DFT results

Calculations on Sr<sub>2</sub>CuAu<sub>3</sub>Ga<sub>4</sub> (P-4m2) with DFT-r2SCAN yield an ε<sub>2</sub>^inter(3 eV) of 5.9 and an ε<sub>2</sub>^inter(5 eV) of 5.8.